DFT results

rhombohedral sodium iridium selenide (NaIrSe₂) (R-3m, No. 166) was studied in DFT (PBEsol), where its direction-averaged hole mass m_h (harmonic mean) equals 0.942 m_0, its Hill shear modulus equals 29.73 GPa, its Young's modulus E in the Hill approximation equals 76.55 GPa, its C11 equals 149.7 GPa and its C12 equals 50.54 GPa.